Simulation summary

At the HSE06+D3(BJ) level, TaPtSe3Te (Cm) (-2.4% biaxial strain in the (100) plane) shows a volume per atom of 21.1 Å3/atom.